## Cu2CdSnS2Se2 (space group C2), -0.75% biaxial strain in the (001) plane
DFT (r2SCAN) results
strain energy: 0.690 meV/atom
average of the two in-plane principal stresses (tension taken as positive): -0.648 GPa

## Gd2AsO2 (space group I4/mmm)
DFT (PBEsol) results
minimum optical phonon frequency ω_min at the Γ point (imaginary modes negative): 73.16 cm^-1

## NaCdI3 (space group C2/m), on the lattice of AgCdI3
N12-SX results
calculated minimum direct energy gap: 3.019 eV

## RbCu3S2 (space group C2/m)
r2SCAN+rVV10 results
E_f: -0.6 eV per atom

## Ga5AlN4P2 (space group P3m1)
hybrid DFT (HSE06) results
calculated band gap: 0.0 eV

## CaAgSb (space group P6_3mc)
DFT (r2SCAN) results
electron band mass: 0.35 m_e

## Ag3TaS3Se (space group R3m)
hybrid DFT (HSE06) results
cell volume per atom: 30 Å³/atom

## HfRh2Pd (space group P4/mmm)
DFT (PBEsol) results
electron-phonon resistivity at 300 K: 13 μΩ-cm

## InAl2P2Sb (space group Cm)
DFT (PBEsol) results
calculated minimum direct energy gap: 1.001 eV

## HfGe2 (space group Cmcm), -1% uniaxial strain along [001]
HSE03+SOC results
electronic DOS in a window of about ±0.2 eV centered on the Fermi energy: 0.260 states/eV per atom

## Pb4MgS5 (space group R-3m), on the lattice of Pb4CdS5
DFT (PBEsol) results
minimum optical phonon frequency ω_min at the Γ point (imaginary modes negative): 33.69 cm^-1

## gallium orthophosphate (space group F-43m)
DFT (PBEsol) results
static k value: 4
measured: GaPO4 (P3121): static permittivity 6.6 (along c, constant stress)